1. Pt2SnSiS2 (#4): AM05 energy relative to the composition-weighted average of PtSiS and PtSnS in their Pca21 forms 46.21 meV atom⁻¹